First-principles data

Compound & Space group & System & Method & Result \\
\hline
ZnHg3Se2Te2 & Cmm2 & - & GGA-PBEsol & formation energy -0.25 eV per atom \\
SrSnF6 & R-3m & - & HSE & volume 14.1 Å³ per atom \\
ScHf2Cu3 & P4/mmm & - & PET-OMAD-S (machine-learned potential) & shear modulus (Hill average) 34.88 GPa; Young's modulus (Hill average) 94.65 GPa; elastic constant C11 133.1 GPa; elastic constant C12 96.34 GPa; elastic constant C13 97.80 GPa; elastic constant C33 140.5 GPa \\
CaSnAs2O8 & C2/m & in the unit cell of CaSnP2O8 & GGA-PBEsol & computed band gap 2.66 eV \\